Calculated properties

Crystal & Symmetry & Case & Functional & Remark & Result \\
\hline
GaAgPtPd & I4/mmm & -1% biaxial strain in the (001) plane & DFT-r2SCAN & - & cell volume per atom 15.2 Å³ per atom \\
PdLaTe & P6̄m2 & - & DFT-HSE06 & - & E_f -1.42 eV/atom \\
Sc₂S₃ (scandium(III) sulfide) & R3̄ & - & DFT-r2SCAN & without LO-TO splitting & maximum zone-center phonon frequency (no LO-TO splitting) 353 cm-1 \\
TiBC & P6₃/mmc & on the lattice of ScBC & DFT-PBEsol & doubtful & ρ(300 K) 56.8 μΩ cm \\
LuCoIrGe2 & I-4m2 & - & rMS-RPBEl & - & cell volume per atom 16.1 Å³ per atom \\
AuBaO₂ & P6₃/mmc & - & MACE-MPA-0 (machine-learned potential) & - & polycrystalline shear modulus in the Voigt-Reuss-Hill approximation 12.77 GPa; aggregate Young's modulus Y (VRH) 34.71 GPa; C11 56.84 GPa; C12 24.51 GPa; C13 31.52 GPa; C33 96.32 GPa \\
AgLuFr₂Br₆ & Fm3̄m & +0.75% uniaxial strain along [110] & r²SCAN+D3(BJ)-ATM & - & E(ε) − E(0) 0.167 meV/atom; axial stress under uniaxial loading (tensile positive) 0.205 GPa \\
ordered Si₀.₄₃₇₅Ge₀.₅₆₂₅ & P3m1 & - & AK13 & - & calculated band-gap energy 1.04 eV \\
Cs₂TeBr₄I₂ & I4/mmm & - & DFT-HSE06 & - & polycrystalline shear wave velocity 1.018 km/s; θ_D from elastic constants 96.71 K \\
TaCs₃S₂Se₂ & Fmm2 & +2% biaxial strain in the (001) plane & DFT-r2SCAN & - & softest optical mode frequency at q = 0 (negative if unstable) 32.03 cm-1 \\
WMgSe₄ & C2/c & - & rVV10 & - & cell volume per atom 25.5 Å³ per atom \\
RuSi (ruthenium monosilicide) & P2₁/c & - & DFT-r2SCAN & - & λ_ep 0.432; electron MFP at 300 K 3.997 nm \\
BiCoZr & F4̄3m & - & vdW-DF2 & - & E_f -0.31 eV/atom \\
TlHSe & P-1 & - & HSE06+D3 & - & calculated band-gap energy 1.06 eV \\
In₂Mg₃O₆ & R3m & - & DFT-r2SCAN & doubtful & directional harmonic mean hole mass ⟨1/m_h*⟩⁻¹ 2.452 mₑ \\
AlMo & Pmma & - & DFT (LDA) & - & DOS within ~0.2 eV of E_F 0.562 states/eV per atom; average Fermi velocity 5.179 10⁵ m/s \\